[rev-vdW-DF2//r2SCAN+rVV10] OH-terminated SiO2(101) (α-cristobalite, single silanols, 4.9 OH nm⁻²), etch step (*O)3Zr(OH) + HF(g) → (*O)3ZrF + H2O(g) (HF replacing OH; Zr in place of the reacting Si atom), 1.63 nm² slab model (remark: r2SCAN+rVV10 missed its lab check on barriers; a barrierless path may exist; a higher saddle may lie on the way; the saddle covers only a later part of the step): activation barrier (from the start of the path) = 0.36 eV, transition-state energy (relative to the separated reactants) = -1.11 eV, overall barrier (largest rise from any state to a later one, desorption included) = 0.97 eV
[r2SCAN+rVV10] Si(111) whose top-layer Si atoms each carry one H, etch step (*Si)GeBr3 → *SiBr + GeBr2(g) (GeBr2 leaving), A = 1.15 nm² per surface cell (remark: this method missed its lab check on barriers): activation barrier = 1.08 eV, reverse barrier (from the adsorbed products) = 0.67 eV